Computed values

With r²SCAN+U, we obtain for orthorhombic Co₂OF₃ (No. 63) a Co 3d orbital occupancy per atom of 7.0, a band center ε_3d − E_VBM of occupied Co states of -3.47 eV, an O 2p orbital occupancy per atom of 5.0, a band center ε_2p − E_VBM of occupied O states of -2.96 eV, a F 2p orbital occupancy per atom of 5.7 and a band center ε_2p − E_VBM of occupied F states of -4.54 eV. Calculations on PbFCl-type calcium hydride chloride (No. 129) with DFT-HSE06 yield a theoretical minimum direct band gap of 4.97 eV and a theoretical band gap in the presence of spin-orbit coupling of 4.97 eV. Calculations on V6NiIr (Pm-3) with DFT-r2SCAN yield an electric field gradient V_zz at V of -2.76 ×10²¹ V/m², an EFG asymmetry (V) of 0.79, a V quadrupolar coupling magnitude of 3.48 MHz, a highest zero-field quadrupole resonance frequency of the V nuclei of 0.695 MHz, an electric field gradient V_zz at Ni of 0.00 ×10²¹ V/m² and an electric field gradient V_zz at Ir of 0.00 ×10²¹ V/m². Calculations on monoclinic CaIrZn (No. 12) with DFT-r2SCAN yield an average Bader volume per Ca atom of 14.1 Å³, an average Bader volume per Ir atom of 28.3 Å³ and an average Bader volume per Zn atom of 19.2 Å³. Calculations on BaLaAu3 (Cmcm) with DFT-r2SCAN yield a DOS at the Fermi level of 0.52 per eV per atom. With r²SCAN+rVV10 shifted to the HSE06 gap, we obtain for trigonal CdInPuCl₆ (No. 163) a n(E ⊥ c) at 589 nm of 1.84 and a RI at 589 nm (along c) of 1.81. Calculations on orthorhombic HoRu₂SiC (No. 63) with DFT-r2SCAN yield an electric field gradient V_zz at C of -2.86 ×10²¹ V/m² and an EFG asymmetry (C) of 0.29. With DFT-r2SCAN, we obtain for hexagonal ScTaN₂ (No. 194) a L* of 76, a CIELAB a* (+ red, − green) of 1, a colour coordinate b* of -5 and a CIELAB chroma of 5.